crystal  case  theory  remark  closest Sc(ads)–Al(surf) contact [Å]  closest N(ads)–Sc(surf) contact [Å]  closest N(ads)–Al(surf) contact [Å]  longest Sc–N bond in the adsorbed species [Å]  longest C–N bond in the adsorbed species [Å]  longest Sc–C bond in the adsorbed species [Å]
Sc(Me-amd)3 adsorbed on Al/Sc-terminated Al3Sc(111) precovered with 6.9 H per nm²  2.03 nm² cell, Me-amd: N,N'-dimethylacetamidinate  rev-vdW-DF2  the search may have missed a lower arrangement of the layer  2.83  2.50  2.15  2.44  1.47  2.67